Computed values

crystal; symmetry; system; functional; result
perovskite LaLuO3; -; missing O atom (v(O)); r2SCAN, against HSE06's band edges; "O vacancy donor level below the CBM 2.24 eV; ionization energy of the deepest defect level, measured from the nearer band edge 3.09 eV; acceptor level above the VBM 5.35 eV"
wolframite InTaO4; P2/c; O vacancy; r2SCAN, against HSE06's band edges; "O vacancy donor level below the CBM 2.03 eV; acceptor level above the VBM 4.73 eV; ionization energy of the deepest defect level, measured from the nearer band edge 2.03 eV"